Simulation summary

Q: What does HSE06+D3(BJ)-ATM give for the (100) facet of LiLaTiO4 (space group P4/nmm) (9.4 Å thick layer)?
A: The IP is 5.83 eV.

Task: estimate the PBE result for the (010) surface of Ge3Si2C (space group Cm) (7.2 Å film).
Answer: IP 4.89 eV

Q: What does HSE06 give for the (010) facet of chalcostibite CuSbS2 (9.6 Å thick layer)?
A: The IP is 5.73 eV.
When CuSbS2 (Pnma) is measured, the ionisation energy is 4.98 eV (thermally treated, after in vacuo surface cleaning, residual Na and oxide, XPS).

Q: What does revPBE+D3(BJ) give for the (111) surface of alpha-Sn (space group Fd-3m) (7.5 Å film, hydrogen-capped)?
A: The IP is 4.63 eV.

Q: What does PBE+D3(BJ) give for the (110) facet of zincblende BAs (10.2 Å thick layer)?
A: The IP is 5.14 eV.

Task: estimate the HSE03 result for a 2D sheet of Sb2Te3 (with -2% equibiaxial strain applied in the sheet plane).
Answer: IP 4.99 eV

Q: What does PBE+D3(BJ) give for the (11-20) facet of MgCdS2 (space group P3m1) (6.2 Å thick layer)?
A: The IP is 6.20 eV.

Q: What does PBEsol give for the (11-20) surface of In2GaP3 (space group P3m1) (8.1 Å film)?
A: The IP is 5.28 eV.

Q: What does r²SCAN give for the (100) facet of InGa2As3 (space group I-4m2) (10.4 Å thick layer)?
A: The IP is 5.05 eV.

Q: What does LDA give for the (010) facet of As2STe2 (space group Cm) (3.9 Å thick layer)?
A: The IP is 5.56 eV.

Task: estimate the rev-vdW-DF2 result for the (110) facet of Si2CGe (space group I-42d) (8.8 Å thick layer).
Answer: IP 4.96 eV

Task: estimate the PBE result for the (001) surface of GeSi2 (space group C2/m) (11.5 Å film, hydrogen-capped).
Answer: IP 4.56 eV